hexagonal lanthanum oxide (P-3m1, #164), pair made of a nitrogen atom occupying an oxygen lattice site and a nitrogen atom occupying an oxygen lattice site, charge -1, spin 1/2, on the O site with 6 La at a mean 2.73 Å and the O site with 4 La at a mean 2.39 Å, about Cs symmetry, nucleus: La with 6 O at 2.37 to 2.86 Å and 1 N at 2.39 Å, 5.08 Å from the atom with the most spin
functional: r2SCAN on HSE06 geometries
remark: this charge is never the stable one
spin-up minus spin-down electron count in the atom's Voronoi cell: 0.004 electrons

diamond-cubic germanium, titanium interstitial, at the measured lattice, charge +2, spin 1, about C3v symmetry, nucleus: Ge with 4 Ge at 2.44 to 2.45 Å, 6.18 Å from the atom with the most spin, mean of 3 alike
functional: DD-PBE0 on HSE06 geometries
spin-up minus spin-down electron count in the atom's Voronoi cell: 0.002 electrons

HfO2 (Pca21), Si on Hf's site next to Ta on Hf's site, charge -2, spin 1/2, about C1 symmetry, nucleus: Hf with 7 O at 2.05 to 2.30 Å, 3.47 Å from the atom with the most spin
functional: DD-PBE0 on HSE06 geometries
remark: the electron may be partly the host's own
spin-up minus spin-down electron count in the atom's Voronoi cell: 0.002 electrons

zinc-blende SiGe, chromium atom occupying a silicon lattice site, an ordered alloy, charge 0, spin 1, about Td symmetry, nucleus: Ge with 4 Si at 2.40 Å, 6.05 Å from the atom with the most spin, mean of 12 alike
functional: DD-PBE0 on HSE06 geometries
remark: may be spin-contaminated
spin-up minus spin-down electron count in the atom's Voronoi cell: -0.014 electrons